Relaxed structures from a DFT study of atomic H adsorbed on Al-terminated RuAl(100) precovered with 16.7 H per nm²

They can include metastable forms and reference structures, such as a clean host or a free molecule. Learned potentials proposed many of the starting structures, and made any amorphous part.

A slab (Al48H19Ru36), relaxed in rev-vdW-DF2 with the first 48 atoms held:
103
Lattice="10.7907 0 0 -4.1503 9.9606 0 0 0 25" pbc="T T F"
Al 0 0 6
Al 4.15 0.83 6
Al 8.3 1.66 6
Al 1.66 2.49 6
Al 5.81 3.32 6
Al -0.83 4.15 6
Al 3.32 4.98 6
Al 7.471 5.81 6
Al 0.83 6.64 6
Al 4.98 7.471 6
Al -1.66 8.3 6
Al 2.49 9.131 6
Ru 2.075 0.415 7.496
Ru 6.225 1.245 7.496
Ru -0.415 2.075 7.496
Ru 3.735 2.905 7.496
Ru 7.886 3.735 7.496
Ru 1.245 4.565 7.496
Ru 5.395 5.395 7.496
Ru -1.245 6.225 7.496
Ru 2.905 7.056 7.496
Ru 7.055 7.886 7.496
Ru 0.415 8.716 7.496
Ru 4.565 9.546 7.496
Al 0 0 8.993
Al 4.15 0.83 8.993
Al 8.3 1.66 8.993
Al 1.66 2.49 8.993
Al 5.81 3.32 8.993
Al -0.83 4.15 8.993
Al 3.32 4.98 8.993
Al 7.471 5.81 8.993
Al 0.83 6.64 8.993
Al 4.98 7.471 8.993
Al -1.66 8.3 8.993
Al 2.49 9.131 8.993
Ru 2.075 0.415 10.489
Ru 6.225 1.245 10.489
Ru -0.415 2.075 10.489
Ru 3.735 2.905 10.489
Ru 7.886 3.735 10.489
Ru 1.245 4.565 10.489
Ru 5.395 5.395 10.489
Ru -1.245 6.225 10.489
Ru 2.905 7.056 10.489
Ru 7.055 7.886 10.489
Ru 0.415 8.716 10.489
Ru 4.565 9.546 10.489
Al 0.018 0.004 11.922
Al 8.297 1.678 11.922
Al 4.984 7.453 11.922
Al 2.473 9.127 11.922
Al 4.144 0.833 11.972
Al 1.675 2.498 11.979
Al 5.805 3.325 11.972
Al -0.828 4.167 11.979
Al 3.318 4.963 11.979
Al 7.476 5.806 11.972
Al 0.815 6.632 11.979
Al -1.653 8.297 11.972
Ru 2.084 0.415 13.529
Ru 6.203 1.26 13.512
Ru -0.399 2.099 13.507
Ru 3.741 2.901 13.545
Ru 7.882 3.743 13.529
Ru 1.245 4.565 13.543
Ru 5.398 5.387 13.529
Ru -1.251 6.229 13.545
Ru 2.889 7.031 13.507
Ru 7.078 7.871 13.512
Ru 0.407 8.715 13.529
Ru 4.565 9.546 13.475
Al 8.307 1.637 14.671
Al 4.974 7.493 14.671
Al 2.514 9.133 14.671
Al 6.617 9.958 14.671
Al 4.137 0.83 14.976
Al 1.674 2.498 14.967
Al 5.806 3.333 14.976
Al -0.828 4.166 14.967
Al 3.318 4.964 14.968
Al 7.475 5.798 14.976
Al 0.816 6.632 14.967
Al -1.647 8.301 14.976
H 2.051 0.41 15.202
H 6.198 1.264 15.191
H -0.394 2.107 15.185
H 3.746 2.898 15.214
H 7.89 3.711 15.202
H 1.245 4.565 15.212
H 5.389 5.42 15.202
H -1.257 6.233 15.214
H 2.884 7.023 15.185
H 7.083 7.867 15.191
H 0.44 8.72 15.202
H 4.215 0.783 16.566
H 1.619 2.423 16.558
H 5.878 3.279 16.566
H -0.876 4.086 16.558
H 3.366 5.045 16.558
H 7.402 5.852 16.566
H 0.872 6.707 16.558
H -1.725 8.347 16.566

A slab (Al48H19Ru36), relaxed in rev-vdW-DF2 with the first 48 atoms held:
103
Lattice="10.7907 0 0 -4.1503 9.9606 0 0 0 25" pbc="T T F"
Al 0 0 6
Al 4.15 0.83 6
Al 8.3 1.66 6
Al 1.66 2.49 6
Al 5.81 3.32 6
Al -0.83 4.15 6
Al 3.32 4.98 6
Al 7.471 5.81 6
Al 0.83 6.64 6
Al 4.98 7.471 6
Al -1.66 8.3 6
Al 2.49 9.131 6
Ru 2.075 0.415 7.496
Ru 6.225 1.245 7.496
Ru -0.415 2.075 7.496
Ru 3.735 2.905 7.496
Ru 7.886 3.735 7.496
Ru 1.245 4.565 7.496
Ru 5.395 5.395 7.496
Ru -1.245 6.225 7.496
Ru 2.905 7.056 7.496
Ru 7.055 7.886 7.496
Ru 0.415 8.716 7.496
Ru 4.565 9.546 7.496
Al 0 0 8.993
Al 4.15 0.83 8.993
Al 8.3 1.66 8.993
Al 1.66 2.49 8.993
Al 5.81 3.32 8.993
Al -0.83 4.15 8.993
Al 3.32 4.98 8.993
Al 7.471 5.81 8.993
Al 0.83 6.64 8.993
Al 4.98 7.471 8.993
Al -1.66 8.3 8.993
Al 2.49 9.131 8.993
Ru 2.075 0.415 10.489
Ru 6.225 1.245 10.489
Ru -0.415 2.075 10.489
Ru 3.735 2.905 10.489
Ru 7.886 3.735 10.489
Ru 1.245 4.565 10.489
Ru 5.395 5.395 10.489
Ru -1.245 6.225 10.489
Ru 2.905 7.056 10.489
Ru 7.055 7.886 10.489
Ru 0.415 8.716 10.489
Ru 4.565 9.546 10.489
Al 1.653 2.495 11.9
Al 5.812 3.311 11.9
Al -0.823 4.145 11.9
Al 7.468 5.812 11.948
Al 4.967 7.479 11.91
Al -1.65 8.303 11.9
Al 4.158 0.825 11.956
Al 8.291 1.659 11.95
Al 3.325 4.988 11.95
Al 0.827 6.65 11.95
Al 2.5 9.124 11.961
Al 6.635 9.953 11.95
Ru 2.073 0.413 13.513
Ru 6.229 1.225 13.54
Ru -0.429 2.055 13.54
Ru 3.736 2.907 13.513
Ru 7.884 3.738 13.515
Ru 1.258 4.586 13.54
Ru 5.398 5.394 13.53
Ru -1.248 6.226 13.515
Ru 2.881 7.044 13.545
Ru 7.058 7.884 13.53
Ru 0.436 8.72 13.54
Ru 4.566 9.573 13.545
Al 1.667 2.486 14.637
Al 5.813 3.304 14.649
Al -0.833 4.153 14.639
Al 4.96 7.484 14.643
Al -1.644 8.304 14.649
Al 4.159 0.825 14.942
Al 7.47 5.811 14.94
Al 8.287 1.657 14.971
Al 3.325 4.986 14.958
Al 0.828 6.654 14.971
Al 2.495 9.128 14.971
Al 6.637 9.954 14.958
H 2.076 0.407 15.199
H 6.22 1.249 15.22
H -0.39 2.111 15.233
H 3.743 2.908 15.199
H 7.877 3.743 15.201
H 1.222 4.528 15.233
H 5.404 5.381 15.217
H -1.255 6.23 15.201
H 2.905 7.05 15.224
H 7.072 7.883 15.217
H 0.409 8.719 15.22
H 4.57 9.548 15.224
H 4.087 0.873 16.543
H 7.483 5.802 16.545
H 8.287 1.766 16.567
H 3.369 4.933 16.559
H 0.727 6.612 16.567
H 2.538 9.098 16.566
H -4.088 9.934 16.559

A slab (Al48H19Ru36), relaxed in rev-vdW-DF2 with the first 48 atoms held:
103
Lattice="10.7907 0 0 -4.1503 9.9606 0 0 0 25" pbc="T T F"
Al 0 0 6
Al 4.15 0.83 6
Al 8.3 1.66 6
Al 1.66 2.49 6
Al 5.81 3.32 6
Al -0.83 4.15 6
Al 3.32 4.98 6
Al 7.471 5.81 6
Al 0.83 6.64 6
Al 4.98 7.471 6
Al -1.66 8.3 6
Al 2.49 9.131 6
Ru 2.075 0.415 7.496
Ru 6.225 1.245 7.496
Ru -0.415 2.075 7.496
Ru 3.735 2.905 7.496
Ru 7.886 3.735 7.496
Ru 1.245 4.565 7.496
Ru 5.395 5.395 7.496
Ru -1.245 6.225 7.496
Ru 2.905 7.056 7.496
Ru 7.055 7.886 7.496
Ru 0.415 8.716 7.496
Ru 4.565 9.546 7.496
Al 0 0 8.993
Al 4.15 0.83 8.993
Al 8.3 1.66 8.993
Al 1.66 2.49 8.993
Al 5.81 3.32 8.993
Al -0.83 4.15 8.993
Al 3.32 4.98 8.993
Al 7.471 5.81 8.993
Al 0.83 6.64 8.993
Al 4.98 7.471 8.993
Al -1.66 8.3 8.993
Al 2.49 9.131 8.993
Ru 2.075 0.415 10.489
Ru 6.225 1.245 10.489
Ru -0.415 2.075 10.489
Ru 3.735 2.905 10.489
Ru 7.886 3.735 10.489
Ru 1.245 4.565 10.489
Ru 5.395 5.395 10.489
Ru -1.245 6.225 10.489
Ru 2.905 7.056 10.489
Ru 7.055 7.886 10.489
Ru 0.415 8.716 10.489
Ru 4.565 9.546 10.489
Al 4.132 0.822 11.927
Al 8.318 1.669 11.922
Al 5.809 3.321 11.921
Al 4.981 7.466 11.925
Al -0.001 0.001 11.974
Al 1.65 2.492 11.974
Al -0.814 4.157 11.98
Al 3.31 4.992 11.973
Al 7.476 5.825 11.97
Al 0.821 6.628 11.981
Al -1.65 8.299 11.981
Al 2.491 9.109 11.963
Ru 2.065 0.414 13.535
Ru 6.231 1.228 13.452
Ru -0.414 2.074 13.54
Ru 3.709 2.924 13.512
Ru 7.903 3.767 13.507
Ru 1.25 4.561 13.546
Ru 5.4 5.372 13.523
Ru -1.248 6.227 13.543
Ru 2.891 7.059 13.537
Ru 7.068 7.892 13.533
Ru 0.427 8.696 13.532
Ru 4.563 9.541 13.518
Al 4.189 0.838 14.669
Al 8.253 1.663 14.678
Al 5.826 3.245 14.674
Al 4.98 7.458 14.659
Al 0.008 0.008 14.969
Al 1.646 2.489 14.975
Al -0.813 4.161 14.97
Al 3.307 4.99 14.97
Al 7.482 5.821 14.968
Al 0.826 6.631 14.981
Al -1.65 8.299 14.969
Al 2.471 9.188 14.982
H 2.099 0.42 15.208
H -0.451 2.072 15.214
H 3.708 2.922 15.193
H 7.907 3.77 15.187
H 1.252 4.557 15.215
H 5.409 5.346 15.199
H -1.247 6.229 15.212
H 2.908 7.088 15.213
H 7.042 7.893 15.21
H 0.416 8.669 15.204
H 4.59 9.474 15.196
H 1.716 2.45 16.565
H -0.881 4.093 16.56
H 3.422 4.995 16.562
H 7.378 5.793 16.56
H 0.837 6.629 16.57
H -1.633 8.358 16.561
H 2.54 9.158 16.578
H 6.547 9.94 16.561

A slab (Al48H19Ru36), relaxed in rev-vdW-DF2 with the first 48 atoms held:
103
Lattice="10.7907 0 0 -4.1503 9.9606 0 0 0 25" pbc="T T F"
Al 0 0 6
Al 4.15 0.83 6
Al 8.3 1.66 6
Al 1.66 2.49 6
Al 5.81 3.32 6
Al -0.83 4.15 6
Al 3.32 4.98 6
Al 7.471 5.81 6
Al 0.83 6.64 6
Al 4.98 7.471 6
Al -1.66 8.3 6
Al 2.49 9.131 6
Ru 2.075 0.415 7.496
Ru 6.225 1.245 7.496
Ru -0.415 2.075 7.496
Ru 3.735 2.905 7.496
Ru 7.886 3.735 7.496
Ru 1.245 4.565 7.496
Ru 5.395 5.395 7.496
Ru -1.245 6.225 7.496
Ru 2.905 7.056 7.496
Ru 7.055 7.886 7.496
Ru 0.415 8.716 7.496
Ru 4.565 9.546 7.496
Al 0 0 8.993
Al 4.15 0.83 8.993
Al 8.3 1.66 8.993
Al 1.66 2.49 8.993
Al 5.81 3.32 8.993
Al -0.83 4.15 8.993
Al 3.32 4.98 8.993
Al 7.471 5.81 8.993
Al 0.83 6.64 8.993
Al 4.98 7.471 8.993
Al -1.66 8.3 8.993
Al 2.49 9.131 8.993
Ru 2.075 0.415 10.489
Ru 6.225 1.245 10.489
Ru -0.415 2.075 10.489
Ru 3.735 2.905 10.489
Ru 7.886 3.735 10.489
Ru 1.245 4.565 10.489
Ru 5.395 5.395 10.489
Ru -1.245 6.225 10.489
Ru 2.905 7.056 10.489
Ru 7.055 7.886 10.489
Ru 0.415 8.716 10.489
Ru 4.565 9.546 10.489
Al 8.303 1.643 11.919
Al -0.814 4.154 11.924
Al 7.46 5.833 11.927
Al 2.488 9.127 11.927
Al 4.137 0.834 11.983
Al 1.684 2.491 11.983
Al 5.782 3.324 11.964
Al 3.32 4.964 11.975
Al 0.84 6.64 11.966
Al 4.983 7.464 11.978
Al -1.676 8.315 11.97
Al -4.137 9.953 11.968
Ru 7.873 3.737 13.435
Ru 2.072 0.413 13.549
Ru 6.21 1.258 13.529
Ru -0.383 2.054 13.499
Ru 1.244 4.567 13.535
Ru 5.374 5.389 13.537
Ru -1.229 6.258 13.506
Ru 2.91 7.031 13.523
Ru 7.046 7.893 13.548
Ru 0.391 8.709 13.52
Ru 4.578 9.548 13.542
Ru 3.749 2.904 13.556
Al 2.473 9.112 14.637
Al 8.308 1.732 14.663
Al -0.889 4.138 14.658
Al 7.482 5.763 14.668
Al 4.135 0.837 14.975
Al 1.679 2.497 14.971
Al 5.864 3.34 14.988
Al 3.314 4.959 14.99
Al 0.838 6.634 14.962
Al 4.98 7.462 14.972
Al -1.668 8.315 14.98
Al -4.138 9.956 14.989
H 2.071 0.421 15.219
H 6.23 1.187 15.213
H -0.382 2.056 15.178
H 3.772 2.904 15.224
H 1.201 4.566 15.208
H 5.352 5.403 15.21
H -1.23 6.258 15.186
H 2.909 7.042 15.199
H 7.056 7.852 15.222
H 0.409 8.71 15.196
H 4.514 9.599 15.227
H 10.718 0.049 16.577
H 4.213 0.77 16.565
H 1.591 2.523 16.56
H 5.904 3.328 16.583
H 3.304 4.987 16.577
H 0.825 6.655 16.557
H 4.96 7.477 16.566
H -1.696 8.235 16.57

A slab (Al48H19Ru36), relaxed in rev-vdW-DF2 with the first 48 atoms held:
103
Lattice="10.7907 0 0 -4.1503 9.9606 0 0 0 25" pbc="T T F"
Al 0 0 6
Al 4.15 0.83 6
Al 8.3 1.66 6
Al 1.66 2.49 6
Al 5.81 3.32 6
Al -0.83 4.15 6
Al 3.32 4.98 6
Al 7.471 5.81 6
Al 0.83 6.64 6
Al 4.98 7.471 6
Al -1.66 8.3 6
Al 2.49 9.131 6
Ru 2.075 0.415 7.496
Ru 6.225 1.245 7.496
Ru -0.415 2.075 7.496
Ru 3.735 2.905 7.496
Ru 7.886 3.735 7.496
Ru 1.245 4.565 7.496
Ru 5.395 5.395 7.496
Ru -1.245 6.225 7.496
Ru 2.905 7.056 7.496
Ru 7.055 7.886 7.496
Ru 0.415 8.716 7.496
Ru 4.565 9.546 7.496
Al 0 0 8.993
Al 4.15 0.83 8.993
Al 8.3 1.66 8.993
Al 1.66 2.49 8.993
Al 5.81 3.32 8.993
Al -0.83 4.15 8.993
Al 3.32 4.98 8.993
Al 7.471 5.81 8.993
Al 0.83 6.64 8.993
Al 4.98 7.471 8.993
Al -1.66 8.3 8.993
Al 2.49 9.131 8.993
Ru 2.075 0.415 10.489
Ru 6.225 1.245 10.489
Ru -0.415 2.075 10.489
Ru 3.735 2.905 10.489
Ru 7.886 3.735 10.489
Ru 1.245 4.565 10.489
Ru 5.395 5.395 10.489
Ru -1.245 6.225 10.489
Ru 2.905 7.056 10.489
Ru 7.055 7.886 10.489
Ru 0.415 8.716 10.489
Ru 4.565 9.546 10.489
Al 8.276 1.679 11.933
Al 2.467 9.124 11.932
Al -4.118 9.943 11.933
Al 4.151 0.834 11.984
Al 1.693 2.498 11.979
Al 5.801 3.334 11.992
Al -0.835 4.183 11.979
Al 3.323 4.965 11.993
Al 7.469 5.814 11.993
Al 0.824 6.635 11.992
Al 4.988 7.442 11.975
Al -1.666 8.293 11.991
Ru -0.401 2.092 13.412
Ru 4.566 9.534 13.424
Ru 2.088 0.414 13.531
Ru 6.221 1.263 13.537
Ru 7.882 3.741 13.53
Ru 1.24 4.558 13.539
Ru 5.394 5.406 13.547
Ru -1.249 6.222 13.545
Ru 2.908 7.032 13.518
Ru 7.047 7.888 13.546
Ru 0.407 8.716 13.532
Ru 3.734 2.895 13.55
Al 10.733 0.068 14.696
Al 8.394 1.622 14.692
Al 2.538 9.131 14.674
Al 4.142 0.835 14.995
Al 1.598 2.476 14.975
Al 5.805 3.339 14.991
Al -0.825 4.088 14.973
Al 3.322 4.964 14.987
Al 7.471 5.812 14.995
Al 0.818 6.628 14.976
Al 4.968 7.526 14.981
Al -1.663 8.293 14.985
H 2.097 0.396 15.199
H 6.234 1.258 15.212
H 3.706 2.889 15.215
H 7.862 3.752 15.196
H 1.259 4.586 15.203
H 5.386 5.431 15.212
H -1.242 6.193 15.21
H 2.891 7.005 15.187
H 7.061 7.891 15.214
H 0.442 8.72 15.202
H 4.214 0.781 16.583
H 1.585 2.413 16.566
H 5.865 3.286 16.579
H -0.86 4.055 16.565
H 3.316 4.98 16.575
H 7.463 5.814 16.582
H 0.871 6.701 16.564
H 4.925 7.593 16.574
H -1.702 8.34 16.574

A slab (Al48H19Ru36), relaxed in rev-vdW-DF2 with the first 48 atoms held:
103
Lattice="10.7907 0 0 -4.1503 9.9606 0 0 0 25" pbc="T T F"
Al 0 0 6
Al 4.15 0.83 6
Al 8.3 1.66 6
Al 1.66 2.49 6
Al 5.81 3.32 6
Al -0.83 4.15 6
Al 3.32 4.98 6
Al 7.471 5.81 6
Al 0.83 6.64 6
Al 4.98 7.471 6
Al -1.66 8.3 6
Al 2.49 9.131 6
Ru 2.075 0.415 7.496
Ru 6.225 1.245 7.496
Ru -0.415 2.075 7.496
Ru 3.735 2.905 7.496
Ru 7.886 3.735 7.496
Ru 1.245 4.565 7.496
Ru 5.395 5.395 7.496
Ru -1.245 6.225 7.496
Ru 2.905 7.056 7.496
Ru 7.055 7.886 7.496
Ru 0.415 8.716 7.496
Ru 4.565 9.546 7.496
Al 0 0 8.993
Al 4.15 0.83 8.993
Al 8.3 1.66 8.993
Al 1.66 2.49 8.993
Al 5.81 3.32 8.993
Al -0.83 4.15 8.993
Al 3.32 4.98 8.993
Al 7.471 5.81 8.993
Al 0.83 6.64 8.993
Al 4.98 7.471 8.993
Al -1.66 8.3 8.993
Al 2.49 9.131 8.993
Ru 2.075 0.415 10.489
Ru 6.225 1.245 10.489
Ru -0.415 2.075 10.489
Ru 3.735 2.905 10.489
Ru 7.886 3.735 10.489
Ru 1.245 4.565 10.489
Ru 5.395 5.395 10.489
Ru -1.245 6.225 10.489
Ru 2.905 7.056 10.489
Ru 7.055 7.886 10.489
Ru 0.415 8.716 10.489
Ru 4.565 9.546 10.489
Al 0.008 0.012 11.923
Al 3.316 4.959 11.926
Al 7.487 5.803 11.925
Al 2.475 9.147 11.926
Al 4.16 0.831 11.977
Al 8.299 1.655 11.972
Al 1.663 2.492 11.98
Al 5.809 3.317 11.977
Al -0.839 4.158 11.971
Al 0.824 6.64 11.967
Al 4.992 7.471 11.96
Al -1.668 8.299 11.973
Ru 2.911 7.057 13.434
Ru 2.095 0.421 13.531
Ru 6.229 1.247 13.547
Ru -0.421 2.096 13.529
Ru 3.739 2.904 13.547
Ru 7.888 3.711 13.531
Ru 1.218 4.56 13.525
Ru 5.408 5.398 13.519
Ru -1.213 6.236 13.539
Ru 7.042 7.882 13.524
Ru 0.384 8.71 13.527
Ru 4.573 9.544 13.515
Al 0.013 0.011 14.658
Al 3.297 5.041 14.669
Al 7.496 5.805 14.658
Al 2.486 9.066 14.671
Al 4.157 0.831 14.978
Al 8.298 1.66 14.971
Al 1.664 2.497 14.96
Al 5.805 3.31 14.97
Al -0.83 4.162 14.981
Al 0.928 6.66 14.978
Al 4.874 7.448 14.97
Al -1.658 8.293 14.973
H 2.075 0.415 15.207
H 6.239 1.206 15.22
H -0.415 2.073 15.206
H 3.725 2.942 15.221
H 7.875 3.736 15.207
H 1.21 4.546 15.2
H 5.489 5.404 15.2
H -1.183 6.242 15.212
H 7.003 7.885 15.203
H 0.369 8.719 15.201
H 4.648 9.565 15.197
H 4.194 0.792 16.57
H 8.329 1.568 16.565
H 1.645 2.489 16.556
H 5.809 3.405 16.564
H -0.896 4.18 16.573
H 0.899 6.656 16.575
H 5.005 7.478 16.568
H -1.764 8.287 16.566

A slab (Al48H18Ru36), relaxed in rev-vdW-DF2 with the first 48 atoms held:
102
Lattice="10.7907 0 0 -4.1503 9.9606 0 0 0 25" pbc="T T F"
Al 0 0 6
Al 4.15 0.83 6
Al 8.3 1.66 6
Al 1.66 2.49 6
Al 5.81 3.32 6
Al -0.83 4.15 6
Al 3.32 4.98 6
Al 7.471 5.81 6
Al 0.83 6.64 6
Al 4.98 7.471 6
Al -1.66 8.3 6
Al 2.49 9.131 6
Ru 2.075 0.415 7.496
Ru 6.225 1.245 7.496
Ru -0.415 2.075 7.496
Ru 3.735 2.905 7.496
Ru 7.886 3.735 7.496
Ru 1.245 4.565 7.496
Ru 5.395 5.395 7.496
Ru -1.245 6.225 7.496
Ru 2.905 7.056 7.496
Ru 7.055 7.886 7.496
Ru 0.415 8.716 7.496
Ru 4.565 9.546 7.496
Al 0 0 8.993
Al 4.15 0.83 8.993
Al 8.3 1.66 8.993
Al 1.66 2.49 8.993
Al 5.81 3.32 8.993
Al -0.83 4.15 8.993
Al 3.32 4.98 8.993
Al 7.471 5.81 8.993
Al 0.83 6.64 8.993
Al 4.98 7.471 8.993
Al -1.66 8.3 8.993
Al 2.49 9.131 8.993
Ru 2.075 0.415 10.489
Ru 6.225 1.245 10.489
Ru -0.415 2.075 10.489
Ru 3.735 2.905 10.489
Ru 7.886 3.735 10.489
Ru 1.245 4.565 10.489
Ru 5.395 5.395 10.489
Ru -1.245 6.225 10.489
Ru 2.905 7.056 10.489
Ru 7.055 7.886 10.489
Ru 0.415 8.716 10.489
Ru 4.565 9.546 10.489
Al 0.014 0.014 11.915
Al 3.311 4.954 11.916
Al 7.49 5.804 11.918
Al 4.988 7.471 11.914
Al 2.471 9.149 11.918
Al 4.162 0.829 11.974
Al 8.298 1.665 11.957
Al 1.665 2.494 11.978
Al 5.811 3.305 11.964
Al -0.837 4.16 11.966
Al 0.813 6.638 11.954
Al -1.663 8.301 11.968
Ru 2.885 7.051 13.437
Ru 2.102 0.418 13.535
Ru -0.42 2.105 13.529
Ru 7.888 3.705 13.533
Ru 1.218 4.566 13.537
Ru 5.416 5.371 13.51
Ru -1.216 6.24 13.543
Ru 0.386 8.705 13.541
Ru 4.574 9.572 13.508
Ru 6.232 1.248 13.556
Ru 3.743 2.899 13.553
Ru 7.038 7.883 13.562
Al 0.023 0.042 14.65
Al 3.297 5.025 14.665
Al 7.511 5.783 14.651
Al 4.874 7.447 14.66
Al 2.483 9.077 14.667
Al 4.161 0.828 14.979
Al 8.302 1.67 14.977
Al 1.666 2.499 14.956
Al 5.807 3.298 14.977
Al -0.831 4.162 14.978
Al 0.898 6.654 14.987
Al -1.656 8.297 14.984
H 2.099 0.421 15.211
H 6.245 1.214 15.23
H -0.419 2.094 15.207
H 3.73 2.923 15.228
H 7.876 3.723 15.21
H 1.197 4.547 15.211
H 5.479 5.4 15.203
H -1.182 6.244 15.217
H 0.362 8.714 15.214
H 4.641 9.565 15.201
H 6.929 7.871 15.259
H 4.204 0.789 16.573
H 8.338 1.561 16.572
H 1.643 2.484 16.554
H 5.813 3.417 16.572
H -0.91 4.186 16.571
H 0.907 6.659 16.585
H -1.771 8.284 16.579
